crystal	system	theory	result
first intermediate of Si–N bond scission in Si(CH₃)(NH₂)₂-NHSiH₃ (SiCN cluster model) by aqueous H₂F₃⁻	3 further explicit waters, etchant at 1 mol/L, associative path; at this point: adduct	B3LYP-D4/C-PCM	Si-N bond distance (bond to the leaving group) 1.755 Å; Si–F bond distance (new bond) 1.742 Å; bond angle between the newly attached and departing groups 90 degrees
the first transition state in the aqueous cleavage of the Si-N bond of Si(NH2)2(OH)-NHSiH3 (a cluster model of silicon nitride) by water	1 further explicit water, in pure water, associative path; at this point: Si-O forms and 2 H transfers	B3LYP-D4/C-PCM	Si-N bond distance (bond to the leaving group) 1.739 Å; magnitude of the imaginary wavenumber 884 1/cm; incipient Si–O bond length 2.067 Å; ∠(incoming group···central atom–leaving group) 85 degrees
second transition state (TS2) of neutral aqueous hydrolysis of the Si–N bond in the Si3N4 cluster model Si(NH₂)₂(OH)–NHSiH₃	no further explicit waters, etchant at 1 mol/L, associative path; at this point: Si-N breaks and H transfer	B3LYP-D4/C-PCM	Si-N bond distance (bond to the leaving group) 2.031 Å; magnitude of the imaginary wavenumber 1484 1/cm
aqueous first transition state for F⁻ cleavage of the Si-N linkage in SiF₃-NHSi(OH)₃, a cluster representing silicon nitride	3 further explicit waters, etchant at 1 mol/L, associative path; at this point: Si-F forms	B3LYP-D4/C-PCM	Si-N bond distance (bond to the leaving group) 1.676 Å; magnitude of the imaginary wavenumber 85 1/cm; incipient Si–F bond length 2.612 Å; ∠(incoming group···central atom–leaving group) 84 degrees